First-principles data

At the PBE+D3(BJ) level, hexagonal GeO2 (remark: doubtful: it includes the strain energy of another functional's geometry) shows an energy per atom referenced to the Pbcn structure of 28.74 meV/atom. At the SCAN level, Ba3HfZr2O9 (space group #123) (remark: doubtful: it includes the strain energy of another functional's geometry) shows a heat of formation of -3.72 eV/atom. According to GGA-PBEsol, Pb2AlNbO6 (space group #123) has a hole effective mass m_h* harmonically averaged over directions of 0.442 m_0. According to HSE06@PBE, WMo3S5Se3 (space group Cm) (+1.5% biaxial strain in the (100) plane) has a calculated minimum direct band gap of 1.921 eV.